{"formula": "CaSrSi", "sg": "No. 62", "xc": "G0W0 with the Wannier-Mott model (from r2SCAN)", "remark": "with the binding by the Wannier-Mott model", "calculated optical gap E_opt from G_0W_0 plus the Bethe-Salpeter equation [eV]": 0.99, "energy of the lowest-lying direct excitonic state at the G₀W₀+BSE level [eV]": 1.01}
{"formula": "Be2AuRh", "sg": "No. 225", "xc": "DFT (r2SCAN)", "cell volume per atom [A^3/atom]": 11}